Simulation summary

IrCu2Al [F-43m]; r²SCAN; D(E) averaged from about 0.2 eV below to about 0.2 eV above E$_{F}$ 0.340 states/eV per atom; average Fermi velocity 7.516 10⁵ m/s; isotropically averaged Drude plasma energy 6.635 eV; direction-averaged resistivity scaling figure of merit (ρ$_{0λ}$) 9.309 10⁻¹⁶ Ω m²
ZrHgTe2 [R-3m], on the lattice of ZrHgSe2; WC; D(E) averaged from about 0.2 eV below to about 0.2 eV above E$_{F}$ 0.290 states/eV per atom; average Fermi velocity 5.778 10⁵ m/s
RuRh$_{4}$Ti$_{5}$ [P4/mmm, tetragonal]; OFR2; D(E) averaged from about 0.2 eV below to about 0.2 eV above E$_{F}$ 1.138 states/eV per atom
Ru$_{2}$O$_{2}$IBr$_{3}$ [P1, triclinic], lattice parameters set to Nb$_{2}$O$_{2}$IBr$_{3}$ values; TM; D(E) averaged from about 0.2 eV below to about 0.2 eV above E$_{F}$ 0.500 states/eV per atom